Computed values

| crystal | case | method | remark | result |
|---|---|---|---|---|
| bare tungsten(110) | reaction Hf(OtBu)4 → C16H35HfO4* + H* (by C-H scission; Hf(OtBu)4 = tetrakis(tert-butoxo)hafnium) at a full inhibitor layer of ethanol (bound by EtOH → C2H5O* + ½ H2; 6.7 per nm²), at a gas pressure of 10 Pa, in a 1.48 nm² simulation cell | transition-state theory on rev-vdW-DF2//r2SCAN+rVV10 | not checked against measurements; a product has no bond to the surface, and might desorb; an unconfirmed saddle; with estimated vibrations | log10 of the reverse rate constant in s⁻¹ (250 °C) 5.9 |
| TiN(111), with a full layer of O in the places of the next N, and H on one O in three | reaction O-H* + HfCl4 → O-HfCl3* + HCl at a full inhibitor layer of trimethoxy(propyl)silane (bound by Si(nPr)(OMe)3 + H* → SiC5H13O2* + CH4O; 1.8 per nm²), 1.62 nm² cell, gas at 10 Pa | transition-state theory on optB88-vdW//r2SCAN+rVV10 | not checked against measurements; an unconfirmed saddle; other bonds change too; with estimated vibrations | log10 of the reverse rate constant in s⁻¹ (250 °C) 7.5 |
| a-HfO2 slab with 6.7 surface OH per nm² | reaction O-H* + Hf(MeCp)2Me2 → O-Hf(MeCp)2Me* + CH4 (Hf(MeCp)2Me2 = dimethylbis(methylcyclopentadienyl)hafnium) at a full inhibitor layer of (dimethylamino)trimethylsilane (bound by SiMe3(NMe2) + H* → SiC3H9* + C2H7N; 2.5 per nm²), less one molecule per cell,, at a gas pressure of 10 Pa, in a 1.19 nm² simulation cell | transition-state theory on optB88-vdW//r2SCAN+rVV10 | not checked against measurements; one patch of a glass that a learned potential made; other bonds change too; with estimated vibrations | log10 of the reverse rate constant in s⁻¹ (250 °C) -17.6; Arrhenius activation energy of desorption of the gaseous product (250 °C) 0.12 eV; log10 of the rate constant of desorption of the gaseous product in s⁻¹ (250 °C) 11.7 |
| amorphous Al2O3 with 7.2 OH per nm² | reaction O-H* + Hf(OtBu)4 → O-Hf(OtBu)3* + tBuOH (Hf(OtBu)4 = tetrakis(tert-butoxo)hafnium), 2.22 nm² cell, gas at 10 Pa | transition-state theory on ωB97M-V//r2SCAN+rVV10 | r2SCAN+rVV10 missed its lab check on sticking probabilities; an approximate top, which may be no true saddle; one patch of a glass that a learned potential made; other bonds change too; the slab has a lower form | log10 of the reverse rate constant in s⁻¹ (250 °C) 9.6; log10 of the reaction probability per collision (250 °C) 0.0 |
| bare molybdenum(110) | reaction MoOCl4 → MoCl4* + O* at a full inhibitor layer of butanethiol (bound by BuSH → C4H9S* + ½ H2; 5.9 per nm²), at a gas pressure of 10 Pa, in a 1.54 nm² simulation cell | transition-state theory on r2SCAN+rVV10 | not checked against measurements; each molecule is taken to wait as the bound ion; from a constrained structure, not a true saddle; the inhibitors move aside, over an unknown barrier; the top may be a constrained point on the way into the layer; with estimated vibrations | log10 of the reverse rate constant in s⁻¹ (400 °C) 3.6 |
| bare ruthenium(0001) | reaction Hf(NMe2)4 → C8H23HfN4* + H* (by C-H scission; Hf(NMe2)4 = tetrakis(dimethylamido)hafnium) at a full inhibitor layer of butanethiol (bound by BuSH → C4H9S* + ½ H2; 5.7 per nm²), less one molecule per cell,, at a gas pressure of 10 Pa, in a 1.57 nm² simulation cell | transition-state theory on optB88-vdW//r2SCAN+rVV10 | not checked against measurements; a product has no bond to the surface, and might desorb; an unconfirmed saddle; with estimated vibrations | log10 of the reverse rate constant in s⁻¹ (250 °C) 3.5 |
| bare copper(111) | reaction Hf(NMe2)4 → C8H23HfN4* + H* (by C-H scission; Hf(NMe2)4 = tetrakis(dimethylamido)hafnium) at a full inhibitor layer of thiophene (bound by thiophene → C4H3S* + ½ H2; 4.7 per nm²), less one molecule per cell,, at a gas pressure of 10 Pa, in a 1.48 nm² simulation cell | transition-state theory on r2SCAN+rVV10 | not checked against measurements; a product has no bond to the surface, and might desorb; with estimated vibrations | log10 of the reverse rate constant in s⁻¹ (250 °C) 9.8 |
| a-SiO2 slab with 4.1 surface OH per nm² | reaction O-H* + SiMe2Cl2 → O-SiMe2Cl* + HCl (SiMe2Cl2 = dichlorodimethylsilane), at a gas pressure of 10 Pa, in a 1.45 nm² simulation cell | transition-state theory on ωB97M-V//r2SCAN+rVV10 | r2SCAN+rVV10 missed its lab check on sticking probabilities; one patch of a glass that a learned potential made; the reference surface relaxed to a lower form; the slab has a lower form | log10 of the reverse rate constant in s⁻¹ (250 °C) 2.2; log10 of the reaction probability per collision (250 °C) -8.2 |